DFT results

Q: What does derived from r2SCAN and from diffusion Monte Carlo on cohesion (with LDA's fixed nodes) give for AlSiCN (P3m1)?
A: The cohesive energy per unit volume from diffusion Monte Carlo is 0.589 eV/Å³.

Task: estimate the derived from r2SCAN and from diffusion Monte Carlo on cohesion (with LDA's fixed nodes) result for B4C (Cm).
Answer: cohesive energy per unit volume from diffusion Monte Carlo 0.900 eV/Å³

Q: What does derived from r2SCAN and from diffusion Monte Carlo on cohesion (with LDA's fixed nodes) give for orthorhombic MgAl<sub>2</sub>S<sub>4</sub> (Pnma)?
A: The cohesive energy per unit volume from diffusion Monte Carlo is 0.226 eV/Å³.

Q: What does derived from r2SCAN and from diffusion Monte Carlo on cohesion (with LDA's fixed nodes) give for NiAs-type BaO (P6<sub>3</sub>/mmc)?
A: The cohesive energy per unit volume from diffusion Monte Carlo is 0.246 eV/Å³.

Q: What does derived from r2SCAN and from diffusion Monte Carlo on cohesion (with LDA's fixed nodes) give for cubic MgO<sub>2</sub> (Pa-3)?
A: The cohesive energy per unit volume from diffusion Monte Carlo is 0.447 eV/Å³.

Task: estimate the derived from r2SCAN and from diffusion Monte Carlo on cohesion (with LDA's fixed nodes) result for Ca4Al6O13 (I-43m).
Answer: cohesive energy per unit volume from diffusion Monte Carlo 0.416 eV/Å³